| formula | space group | system | theory | volume [Å³ per atom] |
|---|---|---|---|---|
| Nb8C3N5 | Pmmm | +1.5% biaxial strain in the (001) plane | DFT-PBE | 11 |